Calculated properties

AlLiS2(11-20) surface (P3m1) (slab thickness = 7.5 Å) was studied in PBEsol+D3, where its ionisation energy equals 6.0 eV.

InGaAl2N4 (P-42m) was studied in WC, where its calculated widest DOS gap near the Fermi level E_F equals 1.803 eV and its calculated energy separation between the highest filled and lowest empty states equals 1.803 eV.

Bi-site Sn (SnBi) in Bi2CdGe (P-4m2) (6.25% Sn doping) was studied in LDA, where its unit cell dimension a equals 4.285 Å, its c equals 5.771 Å, its doped-site bond distance d_avg, averaged over the 4 nearest neighbours equals 2.975 Å and its change in average atomic volume equals -0.609 %.

Within r2SCAN, a neutral Si antisite on the Ge site (SiGe) (next to 1 Ge and 3 Si) in ordered Ge1.5Si1.5C (P3m1) (simulation box of 32 atoms) is found to have an average outward breathing displacement of the defect's nearest neighbours of -0.028 Å and a largest host-atom relaxation distance of 0.031 Å.